| Crystal | Space group | Functional | Remark | Formation energy from the elements [eV atom⁻¹] |
|---|---|---|---|---|
| orthorhombic ZrSiC2 | Pmn2_1 | mBEEF | doubtful: it includes the strain energy of another functional's geometry | -0.25 |